Simulation summary

DFT (LDA) run on Mg8In3 (C2/m) finished: density of states within about 0.4 eV of the Fermi energy = 0.401 states/eV per atom